Simulation summary

At the WC level, PtMoTe4 (P-3m1, trigonal) (remark: doubtful: it includes the strain energy of another functional's geometry) shows an E_f of -0.13 eV/atom.